crystal, system, functional, remark, result
Zr(NEtMe)4 adsorbed on α-cristobalite SiO2(101) with 4.9 Si-CH3 per nm², "coverage 0.61 per nm², intact", ωB97M-V//r2SCAN+rVV10, not checked against measurements, adsorption energy (negative if bound) -0.73 eV
HI on the Al/Ir-terminated (110) surface of IrAl, -, rev-vdW-DF2, this method missed its lab check, adsorption energy (negative if bound) -0.62 eV
"InMe3 adsorbed on hydroxylated monoclinic HfO2(-111), with 2.3 terminal OH, 2.3 bridging OH and 2.3 H2O per nm²", molecularly adsorbed at 0.76 per nm², HSE06-D3//r2SCAN+rVV10, not checked against measurements; a bond of the surface opens, adsorption energy (negative if bound) -1.16 eV
"RuO₄ adsorbate on NH₂/NH-terminated β-Si₃N₄(0001) (6.0 NH₂ nm⁻², 6.0 NH nm⁻²)", molecularly adsorbed at 0.67 per nm², RPBE-D3//r2SCAN+rVV10, "not checked against measurements; the gap nearly closes, so it's sensitive to the cell and method", adsorption energy (negative if bound) -0.70 eV
Ru(C6H6)(chd) adsorbed on Ru(0001) precovered with 1.3 C6H6 per nm², "1.59 nm² cell, chd: 1,3-cyclohexadiene", RPBE//rev-vdW-DF2, the same calculation in rev-vdW-DF2 missed its lab check on clean surfaces, adsorption energy (negative if bound) 0.70 eV; change in adsorption energy from the clean surface (positive if weaker) 0.50 eV
GeCl₄ adsorbed on the hydroxylated α-Al₂O₃ (0001) surface (15.3 bridging OH nm⁻²), molecularly adsorbed at 0.73 per nm², RPBE-D3//r2SCAN+rVV10, not checked against measurements, adsorption energy (negative if bound) -0.52 eV
Co(iPr-amd)2 adsorbed on Al/Co-terminated CoAl(110), "iPr-amd: N,N'-diisopropylacetamidinate", optB88-vdW//rev-vdW-DF2, the same calculation in rev-vdW-DF2 missed its lab check; the program warned about an electronic state, "adsorption energy (negative if bound) -2.95 eV; formation energy (against Co(s), CH4(g), NH3(g) and H2(g)) 11.93 eV"
"SiHMe3 adsorbed on Si(110), with one H on each top Si atom", molecularly adsorbed at 0.80 per nm², r2SCAN+rVV10, not checked against measurements, adsorption energy (negative if bound) -0.27 eV
SiCl₄ on hydroxylated β-Ga₂O₃(010) (5.8 terminal and 5.8 bridging OH per nm²), molecularly adsorbed at 0.73 per nm², ωB97M-V//r2SCAN+rVV10, "not checked against measurements; at best metastable, as a reacted form is lower in r2SCAN+rVV10; a bond of the surface opens", adsorption energy (negative if bound) -1.22 eV
Si₃H₈_ad on the Si-terminated (112) facet of tetragonal MoSi₂ in the presence of 16.9 preadsorbed silicon atoms per nm², 1.24 nm² of surface per periodic cell, RPBE//rev-vdW-DF2, the same calculation in rev-vdW-DF2 missed its lab check on clean surfaces; the surface itself rearranges; the layer rearranges into a lower form than its reference; the layer has a lower arrangement that the search missed, adsorption energy (negative if bound) 0.42 eV; change in adsorption energy from the clean surface (positive if weaker) 0.14 eV
[Al(CH₃CH(CH₂)CH₃)2(Me-amd)] adsorbed on a (110)-oriented NiAl substrate with a mixed Al/Ni terminating layer, "Me-amd: N,N'-dimethylacetamidinate", optB88-vdW//rev-vdW-DF2, the same calculation in rev-vdW-DF2 missed its lab check, "adsorption energy (negative if bound) -1.66 eV; formation energy (against Al(s), CH4(g), NH3(g) and H2(g)) 6.44 eV"
SiCl₄/Co(0001) adsorption system, -, rev-vdW-DF2, this method missed its lab check, "adsorption energy (negative if bound) -0.43 eV; formation energy (against HCl(g), SiH4(g) and H2(g)) -3.58 eV"
SiCl₃N(CH₃)₂* on Si-terminated CoSi₂(111), -, RPBE//rev-vdW-DF2, the same calculation in rev-vdW-DF2 missed its lab check, "adsorption energy (negative if bound) 0.36 eV; formation energy (against CH4(g), NH3(g), SiH4(g), HCl(g) and H2(g)) 0.17 eV"
c-C(CH₂CH₃)CH₂CH₂CHCHCH/Mo(110), -, r2SCAN+rVV10//rev-vdW-DF2, the same calculation in rev-vdW-DF2 missed its lab check, adsorption energy (negative if bound) -3.05 eV; formation energy (against CH4(g) and H2(g)) 5.59 eV
"PhSH adsorbed on TiN(111), with a full layer of O in the places of the next N, and H on one O in three", molecularly adsorbed at 1.08 per nm², r2SCAN+rVV10, not checked against measurements; an idealized termination, adsorption energy (negative if bound) -0.87 eV
ZrCl₄ adsorbed on Ir(111)-(2×2)-O with 0.25 ML O in fcc hollows, molecularly adsorbed at 0.98 per nm², vdW-DF2, not checked against measurements, adsorption energy (negative if bound) -1.32 eV
CH₃CCH* on Si-terminated Mo₅Si₃(110), -, rev-vdW-DF2, this method missed its lab check, adsorption energy (negative if bound) -2.66 eV; formation energy (against CH4(g) and H2(g)) 2.18 eV
"MoO₂Cl₂ on Si₀.₅Ge₀.₅(100) whose Si–Ge dimers carry OH on Si and H on Ge, alternating sides along the row", molecularly adsorbed at 0.82 per nm², r2SCAN+rVV10, "not checked against measurements; one random arrangement of the alloy; at best metastable, as a reacted form is lower in r2SCAN+rVV10", adsorption energy (negative if bound) -0.93 eV
H₂* on Si-terminated NiSi₂(111), -, optB88-vdW//rev-vdW-DF2, the same calculation in rev-vdW-DF2 missed its lab check, adsorption energy (negative if bound) -0.06 eV
CH₂NH/Pt(111) adsorption system, -, optB88-vdW//rev-vdW-DF2, the same calculation in rev-vdW-DF2 missed its lab check, "adsorption energy (negative if bound) -1.46 eV; formation energy (against CH4(g), NH3(g) and H2(g)) 0.89 eV"
adsorbed CH₂ on an unsupported MoS₂ monolayer, molecularly adsorbed at 0.72 per nm², HSE06-D3//r2SCAN+rVV10, not checked against measurements, adsorption energy (negative if bound) -1.96 eV
SiH2Cl2 adsorbed on bare MgO(100), "coverage 0.71 per nm², intact", HSE06-D3//r2SCAN+rVV10, not checked against measurements; a bond of the surface opens, adsorption energy (negative if bound) -1.78 eV
ruthenocene on clean Cu(100), molecularly adsorbed at 0.99 per nm², vdW-DF2, the same calculation in r2SCAN+rVV10 missed its lab check, adsorption energy (negative if bound) -0.48 eV
MoO₂Cl₂ on an otherwise clean Pd(111) surface, molecularly adsorbed at 0.95 per nm², vdW-DF2, "the same calculation in r2SCAN+rVV10 missed its lab check; at best metastable, as a reacted form is lower in r2SCAN+rVV10", adsorption energy (negative if bound) -0.63 eV
adsorbed CH₄ on unpassivated Ge(100) with a p(2×2) buckled-dimer reconstruction, molecularly adsorbed at 0.78 per nm², r2SCAN+rVV10, this method missed its lab check, adsorption energy (negative if bound) -0.18 eV
CH₃CH(CH₃)NCHCH₃ on Al-terminated θ-CuAl₂(001), -, r2SCAN+rVV10//rev-vdW-DF2, the same calculation in rev-vdW-DF2 missed its lab check, "adsorption energy (negative if bound) -2.39 eV; formation energy (against CH4(g), NH3(g) and H2(g)) 2.73 eV"
"CH₃NCH₂ adsorbed at the Si-terminated (011) face of MnP-structured RhSi, with axes b < a < c", -, RPBE//rev-vdW-DF2, the same calculation in rev-vdW-DF2 missed its lab check, "adsorption energy (negative if bound) -0.75 eV; formation energy (against CH4(g), NH3(g) and H2(g)) 2.56 eV"
adsorbed SiCl₃I on the Ni-terminated (100) surface of δ-Ni₂Si (axis convention b < a < c), -, r2SCAN+rVV10//rev-vdW-DF2, the same calculation in rev-vdW-DF2 missed its lab check, "adsorption energy (negative if bound) -1.51 eV; formation energy (against HCl(g), SiH4(g), HI(g) and H2(g)) -4.65 eV"
CH₃C(CH₂)OH/Rh(211) adsorption system, -, RPBE//rev-vdW-DF2, the same calculation in rev-vdW-DF2 missed its lab check, "adsorption energy (negative if bound) -0.70 eV; formation energy (against CH4(g), H2O(g) and H2(g)) 3.02 eV"
AlF₂I* on γ-TiAl(110) with Al termination, -, rev-vdW-DF2, this method missed its lab check, "adsorption energy (negative if bound) -2.28 eV; formation energy (against Al(s), HF(g), HI(g) and H2(g)) -5.66 eV"
Ir(acac)(CO)2 adsorbed on Si-terminated IrSi(011) (axes b < a < c), acac: acetylacetonate, r2SCAN+rVV10//rev-vdW-DF2, the same calculation in rev-vdW-DF2 missed its lab check, "adsorption energy (negative if bound) -3.34 eV; formation energy (against Ir(s), CH4(g), H2O(g) and H2(g)) 7.66 eV"
H₂O* on Si-terminated TaSi₂(101̄2), -, r2SCAN+rVV10//rev-vdW-DF2, the same calculation in rev-vdW-DF2 missed its lab check, adsorption energy (negative if bound) -0.53 eV